Computed values

HSE06 hybrid DFT run on RhPtO2 [R-3m] finished: mean atomic volume = 11.7 Å^3/atom